Calculated properties

ScHf$_{5}$Si$_{4}$ (space group P4/m), neutral Hf monovacancy (VHf) (6-fold site), calculated in a cell of 40 atoms
functional: r2SCAN meta-GGA
DOS near E$_{F}$ (about ±0.4 eV): 0.667 states/eV per atom

ScNi$_{4}$Au (space group F$\bar{4}$3m), neutral Sc monovacancy (VSc), calculated in a cell of 24 atoms
functional: HISS
DOS near E$_{F}$ (about ±0.4 eV): 0.559 states/eV per atom

TiAgCuAl (space group P4mm)
functional: DFT-LDA
remark: doubtful: it includes the strain energy of another functional's geometry
formation enthalpy: -0.16 eV/atom

Pd8SbP2 (space group C2/m)
functional: GGA-PBEsol
bulk modulus K: 181 GPa

Au$_{7}$AgSn$_{2}$Sb$_{2}$ (space group C2/m), neutral Sb monovacancy (VSb), supercell size: 24 atoms, reference: pure elements
functional: GGA-PBEsol
remark: doubtful
ΔE$_{f}$: 0.90 eV

LaPt4CuGa2 (space group R-3m)
functional: r2SCAN+D3(BJ)
DOS near E$_{F}$ (about ±0.4 eV): 0.394 states/eV per atom

Sr3BeN2O (space group P4/mmm), Mg substituting for Be, 1 in 4
functional: HSE06 hybrid DFT
computed widest gap in the density of states around E$_{F}$: 1.490 eV
computed energy separation between the highest filled and lowest empty states: 1.490 eV

Sr$_{2}$Ta$_{2}$O$_{7}$ (space group C2/m)
functional: HSE06 hybrid DFT
computed band gap: 6.16 eV
measured: Sr2Ta2O7 (Cmcm): band gap = 4.6 eV (powder)

TiRh4Al3 (space group P4/mmm), neutral Al vacancy (site 2 of 3), 32-atom cell, from the pure elements
functional: PET-OMat-S (machine-learned potential)
ΔE$_{f}$: 2.49 eV

MoAl$_{2}$(001) surface (space group Cmcm), 9.2-Å-thick slab
functional: DFT-LDA
remark: doubtful: it includes the strain energy of another functional's geometry
surface energy γ: 2.49 J/m²

YTi$_{2}$Co$_{2}$(100) surface (space group I4/mmm), 16.4-Å-thick slab
functional: DFT-LDA
remark: doubtful: it includes the strain energy of another functional's geometry
surface energy γ: 2.04 J/m²

C49 TiSi2 (space group Cmcm), Mo substituting for Si (12-fold site), 25% Mo
functional: HSE06 hybrid DFT
DOS near E$_{F}$ (about ±0.4 eV): 0.361 states/eV per atom